compound & space group & method & result \\
\hline
YZr2NiCu2Al3 & #38 & DFT-r2SCAN & nearest-neighbour Cu–Al distance 2.49 Å; nearest-neighbour Ni–Al distance 2.50 Å; nearest-neighbour Zr–Ni distance 2.66 Å; nearest-neighbour Y–Ni distance 2.81 Å \\
CsMgCl3·6H2O & #15 & DFT-r2SCAN & nearest-neighbour O–H distance 0.97 Å; nearest-neighbour Mg–O distance 2.06 Å; nearest-neighbour H–Cl distance 2.19 Å; nearest-neighbour Cs–Cl distance 3.37 Å \\
Fe2NiSi & #216 & DFT-r2SCAN & Fe–Fe nearest-neighbor distance 2.44 Å; nearest-neighbour Fe–Ni distance 2.44 Å; nearest-neighbour Fe–Si distance 2.44 Å \\
ZrCoGe2 & #129 & DFT-r2SCAN & nearest-neighbour Co–Ge distance 2.36 Å; Ge–Ge nearest-neighbor distance 2.68 Å; nearest-neighbour Zr–Ge distance 2.83 Å \\
Ti6ZnSn & #200 & DFT-r2SCAN & Ti–Ti nearest-neighbor distance 2.51 Å; nearest-neighbour Ti–Zn distance 2.86 Å; nearest-neighbour Ti–Sn distance 2.89 Å \\
LiSrBiS3 & #11 & DFT-r2SCAN & nearest-neighbour Li–S distance 2.39 Å; nearest-neighbour Bi–S distance 2.80 Å; nearest-neighbour Sr–S distance 3.04 Å \\
Ba4PI3 & #65 & r²SCAN+rVV10 & nearest-neighbour Ba–P distance 3.15 Å; nearest-neighbour Ba–I distance 3.45 Å \\
MgMnB4 & #65 & DFT-r2SCAN & B–B nearest-neighbor distance 1.71 Å; nearest-neighbour Mn–B distance 2.16 Å; nearest-neighbour Mg–B distance 2.50 Å \\
MgRuAs & #62 & DFT-r2SCAN & nearest-neighbour Ru–As distance 2.43 Å; nearest-neighbour Mg–As distance 2.79 Å \\
PmTmCl3 & #12 & r²SCAN+rVV10 & nearest-neighbour Tm–Cl distance 2.70 Å; nearest-neighbour Pm–Cl distance 2.75 Å \\
VMnFe6 & #200 & DFT-r2SCAN & Fe–Fe nearest-neighbor distance 2.30 Å; nearest-neighbour Mn–Fe distance 2.57 Å; nearest-neighbour V–Fe distance 2.58 Å \\
Mg3Rh4Bi & R-3m & DFT-r2SCAN & nearest-neighbour Mg–Rh distance 2.63 Å; nearest-neighbour Rh–Bi distance 2.71 Å \\
Nb2V2CoNi & #38 & DFT-r2SCAN & nearest-neighbour V–Co distance 2.33 Å; Ni–Ni nearest-neighbor distance 2.40 Å; V–V nearest-neighbor distance 2.40 Å; nearest-neighbour Nb–Ni distance 2.74 Å \\
BaAs & #71 & r²SCAN+rVV10 & As–As nearest-neighbor distance 2.47 Å; nearest-neighbour Ba–As distance 3.32 Å \\
MgHf3Fe8 & #160 & DFT-r2SCAN & Fe–Fe nearest-neighbor distance 2.46 Å; nearest-neighbour Hf–Fe distance 2.87 Å; nearest-neighbour Mg–Fe distance 2.89 Å \\
Cs3LaP2S8 & #4 & r²SCAN+rVV10 & nearest-neighbour P–S distance 2.01 Å; nearest-neighbour La–S distance 2.93 Å; nearest-neighbour Cs–S distance 3.44 Å \\